Simulation summary

| formula | functional | energy change from the start [eV] |
|---|---|---|
| Si: silicon with 3 O added, structure e5c5d4 | PBEsol | -0.51 |